Simulation summary

With ωB97M-V//ωB97X-D3(BJ), we obtain for the gas-phase dissociative ionization e⁻ + InMe3(OMe2) → InMe3 + Me2O⁺ + 2 e⁻ (remark: not checked against measurements) a minimum energy thermochemically required for the reaction at 0 K of 10.27 eV.